γ-TiAl (space group P4/mmm) (+3% biaxial strain in the (001) plane, other dimensions held) was studied in PET-MAD-S 1.6 (machine-learned potential), where its E_strained − E_unstrained equals 21.49 meV/atom and its direction-averaged in-plane stress σ_ip (positive for tension) equals 6.668 GPa.